formula & space group & system & theory & remark & result \\
\hline
Hf3ZrS2Se6 & Pm & - & LDA & - & hole mass (harmonic mean over directions) 0.248 m_e \\
MgSc5Se6 & C2/m & - & GAM & doubtful: it includes the strain energy of another functional's geometry & formation energy -0.91 eV/atom \\
LiYS2 & I41/amd & (101) surface, 9.7 Å film & PBEsol & - & surface energy 0.56 J/m2 \\
SiS2 & P2_1/c & Zn substituting for Si (Zn_Si), sublattice concentration 1/12 & MACE-MPA-0+D3(BJ) (machine-learned potential) & - & substitution energy 1.89 eV \\
BaAu2Sn (10-10) surface & R-3m & 8.2 Å thick film & MACE-MPA-0 (machine-learned potential) & - & surface energy 0.52 J/m2 \\
RuSeTe & P2_13 & neutral Se on the Ru site (Se_Ru), supercell size: 24 atoms, reference: pure elements & HSE06 & doubtful: it includes the strain energy of another functional's geometry & formation energy 4.85 eV \\
La6IrP2Se3 & P-1 & - & r2SCAN+SOC & - & density of states within about 0.4 eV of the Fermi level 0.521 states/eV per atom \\
Sn4Si4CGe7 & Cm & - & GFN1-xTB (tight binding) & - & shear modulus (Hill average) 27.19 GPa; Young's modulus (Hill average) 71.89 GPa; Poisson's ratio (Hill average) 0.322; Vickers hardness (empirical estimate) 4.105 GPa \\
Mg3Ag2Ga4Al2 (10-10) surface & P-3m1 & 7.6 Å thick film & r2SCAN & - & mean distance to the nearest neighbour 2.643 Å; distance between the film's outermost nuclei 6.767 Å; shortest distance between two atoms 2.493 Å \\
ZnAl2Te4 & I-4 & - & r2SCAN & - & calculated widest gap near the Fermi level 2.143 eV; calculated gap between filled and empty levels 2.143 eV \\
NbV5 (10-10) surface & P-3m1 & 14.8 Å thick film & PBEsol & - & surface energy 2.83 J/m2 \\
MnNi2Ga3 & P4/mmm & (110) surface, 5.8 Å film & HSE06 & doubtful: it includes the strain energy of another functional's geometry & surface energy 1.10 J/m2 \\
TaMoS2Te2 & - & ultrathin sheet & rev-vdW-DF2 & doubtful & work function 5.03 eV \\
Rh3Cu3S8 & R-3m & neutral vacant S site (Va_S) (next to 2 Cu and 2 Rh), supercell size: 28 atoms, reference: pure elements & SevenNet-l3i5 (machine-learned potential) & - & formation energy 0.91 eV \\
Y2ZrP3 & I4/mmm & neutral Zr interstitial (Zr_i), 30 atoms per supercell & LDA & doubtful: the average over energy may be far from the value at the Fermi level itself, and can even change the other way & density of states within about 0.4 eV of the Fermi level 0.327 states/eV per atom \\
WC-type RuB (11-20) surface & - & 8.5 Å thick film & r2SCAN & - & mean distance to the nearest neighbour 2.103 Å; distance between the film's outermost nuclei 7.063 Å; shortest distance between two atoms 2.021 Å \\